First-principles data

Formula  Space group  System  Method  Remark  Result
CsMgCrF6  Imma, no. 74  -  r2SCAN+U  the magnetic order is undecided  max. atomic moment 2.40 μ_B; saturation magnetic polarisation J_s 0.26 T; magnetic energy difference ΔE = E_other − E_FM (lowest-energy other order) 0.0 meV per magnetic atom
MgFeTe3  P21, no. 4  spin-unpolarized  r2SCAN+rVV10  -  average volume per atom 25 A^3/atom
MgZrSnO4  Pc, no. 7  -  r2SCAN+rVV10  -  E_f -2.8 eV atom⁻¹
Ti2Nb3Se6  P63/mcm, no. 193  -  vdW-DF3-opt2  -  average volume per atom 19 A^3/atom
MgRu2O6  P-31m  -  HSE06  -  computed minimum direct energy gap 2.03 eV; density 5.44 g cm⁻³; energy relative to the most stable decomposition products 41 meV per atom
Sc2Co3Ru  R-3m, no. 166  spin-unpolarized  r2SCAN  -  bulk modulus B_0 183 GPa
double perovskite LiBa2ReO6  -  -  r2SCAN  -  shear modulus G 49 GPa; Young's modulus (Y) 125 GPa
Ti5NbNi4(211)  P4/m, no. 83  spin-unpolarized  r2SCAN  -  surface energy 2.0 J/m²
BaMn2P2  I4/mmm  -  r2SCAN  -  density 4.82 g cm⁻³; energy relative to the most stable decomposition products -225 meV per atom; cohesive energy 4.10 eV atom⁻¹
MnFeAl4  P4/mmm, no. 123  -  r2SCAN  -  computed band gap 0.0 eV
Pt2In2Te5  P2/m, no. 10  -  r2SCAN+rVV10  -  net spin moment 0.0 μB per atom
RbLuSb2O7  Imma, no. 74  -  HSE06  -  computed minimum direct energy gap 3.60 eV